Computed values

Q: What does B3LYP-D4/C-PCM give for the first transition state in the aqueous oxidation of the Si-P bond of Si(OH)3-PH2 (a cluster model of phosphorus-doped silicon) by HO2⁻ (3 further explicit waters, etchant at 1 mol/L, multistep oxidation; at this point: Si-O forms)?
A: The silicon–phosphorus separation along the bond to the leaving group is 2.266 Å, the imag. freq. (abs. value) is 125 cm^-1, the Si···O distance for the bond being formed is 2.302 Å and the entering group–reaction centre–leaving group angle is 78 deg.